First-principles data

r2SCAN+U gives monoclinic CaV₄O₆ (P2₁/m) a hole mass (along b) of 2.6 m_e and a hole mass (at 26° from c) of 4.2 m_e.

HSE06 hybrid DFT predicts that monoclinic Li₂CuO₂F (C2/m) has a calculated least direct gap of 2.92 eV and a calculated band gap with spin-orbit coupling of 2.50 eV.